Computed values

When WMn2Ni [P4/mmm] is calculated with MACE-MPA-0 (machine-learned potential), the lowest ω_opt(Γ) (< 0 if imaginary) is 124.1 cm⁻¹.
We ran MACE-MPA-0 (machine-learned potential) on AgCu [P2_1/m] and found that its lowest ω_opt(Γ) (< 0 if imaginary) is 46.56 cm⁻¹.